Simulation summary

compound  case  functional  r(Sn–Cl) for the bond being broken [Å]  Sn-Cl Mayer bond order (breaking bond)  r(H–O) for the bond being broken [Å]  H-O Mayer bond order (breaking bond)  bond-forming Sn···O distance [Å]  Mayer bond order of the forming Sn-O bond
the transition state of the gas-phase protolysis Sn(CH3O)Cl3 + CH3OH → Sn(CH3O)2Cl2 + HCl  singlet path  ωB97X-D3(BJ)  2.97  0.32  1.34  0.27  2.00  0.70